r2SCAN+rVV10 run on OsGe2 (osmium digermanide) (space group C2/m) finished: formation energy = -0.07 eV per atom